Computed values

With rev-vdW-DF2, we obtain for the surface species SiClN(C(CH$_{3}$)(NCH$_{3}$))(CH$_{3}$) on Si-terminated CoSi$_{2}$(111) a Si–Cl bond length in the adsorbate of 2.10 Å.

With optB88-vdW//PBE0-D3(BJ), we obtain for the gas-phase reaction Si(CH3)3(N(CH3)2) → Si(CH3)3(N(CH2)(CH3)) + H (remark: not checked against measurements) a ΔH_298K of reaction of 366.9 kJ/mol.

Calculations on the reaction O-[C8H11O2Si]* + HfCp(NMe2)3 → O-Hf(C5H5)(NMe2)2* + [C8H11O2Si]NMe2 (HfCp(NMe2)3 = (cyclopentadienyl)tris(dimethylamido)hafnium) at a full inhibitor layer of trimethoxy(phenyl)silane (bound by SiPh(OMe)3 + H* → SiC8H11O2* + CH4O; 2.1 per nm²) on a-SiO$_{2}$ slab with 4.1 surface OH per nm² (supercell area 1.45 nm², p$_{gas}$ = 10 Pa) with transition-state theory on r2SCAN+rVV10 (remark: not checked against measurements; one patch of a glass that a learned potential made; the slab has a lower form; with estimated vibrations) yield a log10(r$_{net}$ / s⁻¹) per site at 150 °C, competing reactions neglected of -28.2, a log10(r$_{net}$ / s⁻¹) per site at 250 °C, competing reactions neglected of -24.1 and a log10(r$_{net}$ / s⁻¹) per site at 350 °C, competing reactions neglected of -21.2.

Calculations on the reaction AlCl3 → AlCl2* + Cl* at a full inhibitor layer of (dimethylamino)trimethylsilane (bound by SiMe3(NMe2) → SiC5H14N* + ½ H2; 1.9 per nm²), less one molecule per cell, on clean (0001) facet of Ru (1.57 nm² supercell) with rev-vdW-DF2//r2SCAN+rVV10 (remark: not checked against measurements) yield a ΔE, separated reactants → adsorbed products of -2.83 eV.

With RPBE//rev-vdW-DF2, we obtain for the surface reaction Nb(CH$_{3}$)$_{3}$Cl$_{2}$_ads + Si_ads → Nb(CH$_{3}$)$_{3}$Cl_ads + SiCl_ads on Si-terminated NbSi$_{2}$(10$\bar{1}$2) (remark: this method puts whole depositions too far uphill) an energy of reaction with all species adsorbed separately of -0.93 eV.

Calculations on the N$_{i}$ defect in Pd [Fm$\bar{3}$m, #225] (1 bar N$_{2}$ atmosphere, in the absence of compound formation) with r2SCAN+rVV10 on rescaled r2SCAN geometries (remark: the same calculation in r2SCAN missed its lab check on heats of solution; run without spin, though r2SCAN would give the crystal moments) yield a log10 of the equilibrium concentration of dissolved N in atoms per host atom at 100 °C of -20.2, a log10 of the equilibrium concentration of dissolved N in atoms per host atom at 400 °C of -13.0 and a log10 of the equilibrium concentration of dissolved N in atoms per host atom at 800 °C of -9.6.

Calculations on a Ga atom (bonded to 4 O; 2.80 Å from the defect) at an O vacancy (charge 0; the missing O was bonded to 3 Ga; nearest metals Ga at 1.7 Å, Ga at 1.9 Å, Ga at 2.4 Å, Ga at 2.8 Å and Zn at 3.3 Å) in non-crystalline InGaZnO$_{4}$ formed by cooling at 3 kelvin per picosecond with r2SCAN (remark: such values missed their lab check; a learned potential made the glass) yield a C_Q(⁷¹Ga) of 14.9 MHz and an asymmetry parameter of the nuclear quadrupole interaction of 0.49.

With r2SCAN ΔSCF on r2SCAN+rVV10 geometries, we obtain for a C atom (in C4H10AlO; bonded to 3 H and Al, and to Al of the surface) of reacted AlMe2(OiPr) (split into C4H10AlO (on Al and O) and CH3 (on Al)) on bare α-Al2O3(0001) (coverage 0.73 per nm²) (remark: not checked against measurements; other products may be lower) a C 1s photoelectron binding-energy shift ΔE$_{b}$, taking C bonded to 3 H and Al in gaseous Me2Al(O-i-Pr) as zero of 0.14 eV, an initial-state part of the C 1s shift (relative to C bonded to 3 H and Al in gaseous AlMe2(OiPr)) of 1.20 eV and a final-state (screening) part of the C 1s shift (relative to C bonded to 3 H and Al in gaseous AlMe2(OiPr)) of -1.06 eV.

With r2SCAN + transition-state theory, we obtain for interstitial H in amorphous Ga-Zn oxide (Ga:Zn = 1:2) (156-atom sample no. 1) (remark: a learned potential made the glass; the activation energy is too high, to judge by measurements) a log₁₀(D / cm² s⁻¹) in charge state +1 at 100 °C of -17.6, a log₁₀(D / cm² s⁻¹) in charge state +1 at 200 °C of -14.4, a log₁₀(D / cm² s⁻¹) in charge state +1 at 300 °C of -12.2 and a log₁₀(D / cm² s⁻¹) in charge state +1 at 400 °C of -10.8.

With transition-state theory on rev-vdW-DF2//r2SCAN+rVV10, we obtain for the reaction [C5H7O2]* + Mo(C6H6)2 → [C5H7O2]Mo(C6H6)* + C6H6 at a full inhibitor layer of acetylacetone (enol) (bound by Hacac → C5H7O2* + ½ H2; 2.7 per nm²) on clean (110) facet of W (supercell area 1.48 nm², p$_{gas}$ = 10 Pa) (remark: not checked against measurements; a structure isn't fully relaxed; from a constrained structure, not a true saddle; with estimated vibrations) a log10 of the reactive sticking coefficient at 250 °C of -20.4.

Calculations on the gas-phase reaction Si(NMe2)(OMe)3 → Si(NMe2)(OMe)2 + OMe with ωB97M-V//PBE0-D3(BJ) (remark: not checked against measurements) yield a BDE at 298 K of 513.3 kJ/mol, a reaction Gibbs energy, Δ$_{r}$G, at T = 298 K and p = 1 bar of 460 kJ/mol, a reaction Gibbs energy, Δ$_{r}$G, at T = 500 K and p = 1 bar of 422 kJ/mol and a reaction Gibbs energy, Δ$_{r}$G, at T = 700 K and p = 1 bar of 384 kJ/mol.

With HSE06, we obtain for the Zn$_{Si}$ defect in α-Si$_{3}$N$_{4}$ (Wyckoff position 6c, coordinated by 4 N at an average distance of 1.73 Å) (remark: this charge state isn't settled) a distance between Zn and its nearest neighbor N in the -4 charge state of 1.91 Å and a Zn off-site displacement, q = -4 of 0.05 Å.

With r2SCAN+rVV10, we obtain for the reaction Si-O + H2O → Si-OH + H-O of one molecule with one Si-O bond in hydrogen-free a-SiOC containing 9 at.% carbon (Si$_{42}$C$_{10}$O$_{64}$ cell) (at one 1.63 Å bond picked as typical, with the attacked Si bonded to 3 O and 1 C, and the leaving O to 2 Si at an angle of 139° to the bond, before the molecule comes) (remark: the glass is a bond-switching model) an attacked-Si Bader charge of 3.07 e and a q$_{Bader}$(leaving O) of -1.63 e.

Calculations on the reaction MoCl5 → MoCl4* + Cl* at a full inhibitor layer of (dimethylamino)trimethylsilane (bound by SiMe3(NMe2) + H* → SiC3H9* + C2H7N; 2.7 per nm²) on amorphous WO$_{3}$ with 4.1 OH/nm² (model of the native oxide on W) (1.46 nm² supercell) with optB88-vdW//r2SCAN+rVV10 (remark: not checked against measurements; a higher saddle may lie on the way; an unconfirmed saddle; one patch of a glass that a learned potential made) yield an E$_{TS}$ − E(separated reactants) of 0.47 eV, an energy barrier with respect to the adsorbed state of 1.12 eV and a change in transition-state energy due to the inhibitor (inhibited − uninhibited, most favorable site on each) of 1.29 eV.

With LAK on r2SCAN geometries, we obtain for an O vacancy (charge +1; the missing O was bonded to 2 In and 2 Zn; nearest metals Zn at 2.0 Å, In at 2.0 Å, In at 2.4 Å, Zn at 2.8 Å and In at 3.4 Å) in amorphous multicomponent oxide with In, Ga and Zn cations in a mole ratio of 2:1:3 (remark: not checked against measurements; a learned potential made the glass; it may ionize in a larger cell; this form is never the stable one in HSE06) an rms width of the whole ESR spectrum from In, Ga and H hyperfine coupling of 444.7 mT, a standard deviation of the complete electron paramagnetic resonance line shape from hyperfine coupling to all indium, gallium and hydrogen nuclei but the single largest contributor of 15.9 mT and a spin participation ratio (as a fraction of a cell of about 160 atoms) of 0.044.

Calculations on ZrO$_{2}$:In (Pca2₁, 6.25% cation-site substitution, 1.56% of O sites vacant for charge balance) (film orientation (111), biaxial strain -2%, alloy model: one Zr$_{30}$In$_{2}$O$_{63}$ SQS, domain state: single, tensor axes: 1 = long axis, 3 = P direction from the fluorite reference) with r2SCAN (remark: not checked against measurements) yield a 33 component of the piezoelectric stress tensor e of -1.65 C/m², a 31 component of the piezoelectric stress tensor e of -1.28 C/m², a 32 component of the piezoelectric stress tensor e of -1.77 C/m², a 15 component of the piezoelectric stress tensor e of -0.09 C/m² and a 24 component of the piezoelectric stress tensor e of 0.78 C/m².

Calculations on the reaction Mo((CH3)3CN)2(N(CH3)2)2* → Mo((CH3)3CN)(N(CH3)2)2* + (CH3)3CN* on Si-terminated Mo3Si(110) with RPBE//rev-vdW-DF2 (remark: the barrier may be far too high, as the path may not begin at the reactant's lowest pose; the reactant is unbound in this method, so this means little) yield a forward activation barrier from the adsorbed reactant of 1.62 eV.

Calculations on the reaction CH2CCH* → CHCCH* + H* on Mo(111) with rev-vdW-DF2 (remark: not checked against measurements) yield an energy of reaction with all species adsorbed separately of -0.10 eV.

With HSE06, we obtain for an interstitial H2 molecule in amorphous In-Ga-Zn oxide (In:Ga:Zn = 3:1:1) (Fermi level at the conduction band minimum, against H2 gas) (remark: a learned potential made the glass; not checked against measurements) an intact-H$_{2}$ formation energy standard deviation (over sites next to voids, defect charge 0) of 0.10 eV.

With scalar-relativistic r2SCAN, we obtain for a pair of neutral S and Mn atoms in vacuum (lowest potential curve found, separated-atom asymptote set to zero) (remark: not checked against measurements) an interaction energy at a separation of 0.5 Å of 813.3 eV, an interaction energy at a separation of 0.6 Å of 475.0 eV, an interaction energy at a separation of 0.7 Å of 284.5 eV, an interaction energy at a separation of 0.8 Å of 165.7 eV, an interaction energy at a separation of 0.9 Å of 98.05 eV and an interaction energy at a separation of 1 Å of 60.31 eV.

With rev-vdW-DF2//r2SCAN+rVV10, we obtain for the reaction MoO2Cl* + H2 → (MoO2Cl·H2)* (with its H-H bond parted) on hydroxylated monoclinic ZrO2(-111), with 4.5 bridging OH per nm², carrying the product of O-H* + MoO2Cl2 → O-MoO2Cl* + HCl (1.33 nm² supercell) (remark: not checked against measurements; the precursor's own reaction is doubtful) an energy barrier with respect to the adsorbed state of 1.83 eV and an E$_{TS}$ − E(separated reactants) of 1.68 eV.

With ωB97X-D3(BJ), we obtain for the O-atom transfer VOCl$_{3}$(g) + CO(g) → VCl$_{3}$(g) + CO$_{2}$(g) a newly formed C–O bond distance in product 2 of 1.16 Å, a C-O Mayer BO (bond formed, product 2) of 2.11 and a net charge on C in the second product from Hirshfeld population analysis of 0.35 e.

Calculations on CaNiGe$_{2}$ [Cmcm, #63] (r2SCAN-relaxed structure, c < a < b) with PBEsol yield a v$_{F}$ (Fermi-surface average) of 6.26 ×10⁵ m/s.

Calculations on an H atom (of a hydroxyl; nearest O at 1.004 and 1.56 Å; its O has In at 2.19 Å (which has 5 O), In at 2.24 Å (7 O), In at 2.28 Å (6 O)) at interstitial H (charge -1; as a hydroxyl; nearest metals In at 2.4 Å, In at 2.5 Å, In at 2.6 Å, In at 2.8 Å and In at 3.1 Å) in amorphous In2O3 with HSE06 on r2SCAN geometries (remark: such values missed their lab check, which had only other elements; a learned potential made the glass; the structure isn't a minimum in HSE06; metals trap two of the electrons, and in HSE06 such forms are almost never as stable as charge +1; includes a lasting rearrangement of the glass) yield a nuclear quadrupole coupling constant C_Q of ²H of 0.184 MHz and an asymmetry parameter of the nuclear quadrupole interaction of 0.10.

With a collision-limit estimate on ωB97M-V//PBE0-D3(BJ), we obtain for the gas-phase reaction Cu(dmae) → Cu + dmae (dmae: 2-dimethylaminoethoxo) (remark: not checked against measurements) a log₁₀ of the upper-bound high-pressure-limit rate coefficient in s⁻¹ at 200 °C of -16.1, a log₁₀ of the upper-bound high-pressure-limit rate coefficient in s⁻¹ at 300 °C of -10.3 and a log₁₀ of the upper-bound high-pressure-limit rate coefficient in s⁻¹ at 400 °C of -6.3.

With transition-state theory with Eckart tunneling on r2SCAN-D4//ωB97X-D3(BJ), we obtain for the gas-phase protolysis Mo(CH2CHCH2)Cp(CO)2 + HCl → MoCpCl(CO)2 + CH3CHCH2 (remark: the same calculation in ωB97M-V missed its lab check on rates) a log10 of the high-pressure-limit rate constant (cm³ molecule⁻¹ s⁻¹) at 100 °C of -26.4, a log10 of the high-pressure-limit rate constant (cm³ molecule⁻¹ s⁻¹) at 200 °C of -23.6, a log10 of the high-pressure-limit rate constant (cm³ molecule⁻¹ s⁻¹) at 300 °C of -21.8 and a log10 of the high-pressure-limit rate constant (cm³ molecule⁻¹ s⁻¹) at 400 °C of -20.4.

With r2SCAN+rVV10, we obtain for a substrate-free film of 4 cation layers cut parallel to (10$\bar{1}$0) from a wurtzite-type GaN crystal (P63mc) (bare surfaces) (remark: not checked against measurements) an interlayer spacing between cation layers 1 and 2 (numbered from the surface, averaged over both faces) of 2.681 Å and an interlayer spacing between cation layers 2 and 3 (numbered from the surface, averaged over both faces) of 2.734 Å.

With r2SCAN+rVV10, we obtain for antipolar orthorhombic (Pbca) ZrO2 with Lu on 18.8% of the cation sites and compensating vacancies on 4.69% of the O sites (stress-free, one quasi-random Zr26Lu6O61 cell) (remark: a more distorted form of the stress-free antipolar phase is lower) a cell volume normalised by the number of cation sites of 34.27 Å3.

With r2SCAN+rVV10, we obtain for single Sr atom on S-deficient freestanding monolayer 1H-WS$_{2}$, one S atom removed from the top surface (adatom site after deposition from below) a Bader charge of Sr of 1.57 e, a Hirshfeld moment on Sr of 0.00 Bohr magnetons, a net spin magnetization of 0 Bohr magnetons and a r$_{min}$(Sr–S) of 2.72 Å.

With r2SCAN+rVV10, we obtain for SiHMe3 adsorbed on fluorinated β-Ga2O3(010), with 2.9 terminal F and 8.7 bridging F per nm² (associative (non-dissociative) adsorption at 0.73 nm⁻²) (remark: the surface is metastable, as it has a lower form; at best metastable, as a reacted form is lower in r2SCAN+rVV10) a shortest interfacial H-Ga bond, adsorbate H to substrate Ga of 1.71 Å, a largest-magnitude change in Si-H bond length on adsorption (signed) of 0.086 Å and a largest-magnitude change in Si-C bond length on adsorption (signed) of -0.021 Å.

With PBE0-D3(BJ)//ωB97X-D3(BJ), we obtain for the gas-phase reaction Si(CH3)3(OCH3) + Si(OH)3(Si(OH)3) → Si(CH3)3(Si(OH)3) + Si(OH)3(OCH3) (second reactant: a molecular model of an oxygen vacancy, which is an Si-Si bond; surface modeled: silica) (remark: not checked against measurements) a 298 K reaction enthalpy of -16.4 kJ/mol.

Calculations on a Ga atom (bonded to 1 H at 1.56 Å and 3 N at 1.97 to 1.99 Å; 0.8 Å into the GaN from the interface at the Ga face (0001) of GaN) in a stack of HfO2 on GaN(0001) with HSE06 (remark: one small model of the interface) yield a Ga IAO charge (ground state) of 0.67 e.